{"compound": "PdPtSe4O10", "space_group": "P-1, no. 2", "system": "+2.4% uniaxial deformation along [001]", "method": "LDA", "theoretical energy band gap [eV]": 0.50}
{"compound": "MoBr6", "space_group": "Im-3m, no. 229", "method": "r²SCAN", "theoretical energy band gap [eV]": 0.81}
{"compound": "RbPbBr2I", "space_group": "P4/mmm", "method": "HSE06", "theoretical energy band gap [eV]": 2.03}
{"compound": "Ba3GaPO7", "space_group": "P6_3mc, no. 186", "method": "PBE0@PBE", "theoretical energy band gap [eV]": 5.65}
{"compound": "ordered Sn0.1Si0.4Ge0.5", "space_group": "Cm, no. 8", "system": "+0.8% uniaxial deformation along [001]", "method": "HSE06", "theoretical energy band gap [eV]": 0.93}
{"compound": "anti-La2O3-type Mg3Sb2", "system": "-1.6% uniaxial deformation along [0001]", "method": "r2SCAN+SOC", "theoretical energy band gap [eV]": 0.40, "experimental value": "unstrained Mg3Sb2 (P-3m1): band gap 0.82 eV (0 K)"}
{"compound": "TlAuBi2", "space_group": "P4/mmm, no. 123", "method": "LDA", "theoretical energy band gap [eV]": 0.00}
{"compound": "ZrTaNbN3", "space_group": "C2/m", "method": "LDA", "theoretical energy band gap [eV]": 0.00}
{"compound": "ordered Ca0.5Sr0.5ZrO3", "space_group": "Cmmm, no. 65", "method": "PBE0@PBE", "theoretical energy band gap [eV]": 5.87}
{"compound": "NaInS2", "space_group": "R-3m, no. 166", "method": "PBE", "theoretical energy band gap [eV]": 1.89, "experimental value": "band gap 2.3 eV"}
{"compound": "ordered Ga0.25Al0.75P0.75As0.25", "space_group": "R3m, no. 160", "system": "+2.4% uniaxial deformation along [0001]", "method": "PBEsol", "theoretical energy band gap [eV]": 1.11}
{"compound": "ReMoO6", "space_group": "P42_12, no. 90", "system": "-2% (100) biaxial strain", "method": "optB88-vdW", "theoretical energy band gap [eV]": 0.00}